Mg₂Co₃O₈ in R-3m, no. 166
functional: r2SCAN meta-GGA
elongation of the equilibrium morphology: 1
flatness of the Wulff construction: 1.36
Wulff-shape surface energy Σγ_hkl A_hkl/ΣA_hkl: 1.285 J m-2
energy of formation of a 5 nm nanocrystal: -1.593 eV/atom
Wulff crystal sphericity: 0.94

Cu2CdSiTe2Se2 in Fmm2
functional: r²SCAN+rVV10
net spin moment: 0.00 μB/atom

Sc₂MgN in P6₃/mmc, no. 194, (10-10) surface
functional: r2SCAN meta-GGA
work function: 3.39 eV

Pt2InSb in P-6m2, (10-10) surface
functional: RPBE
remark: on the In side of (10−10), O next to In, H to Pt
dissociative adsorption barrier of gas-phase H₂O (RPBE): 0.78 eV
RPBE activation energy for H₂O* dissociation: 0.97 eV
RPBE transition-state energy for H₂O dissociation: 0.782 eV
DFT-RPBE energy of side-by-side H₂O dissociation products: 0.04 eV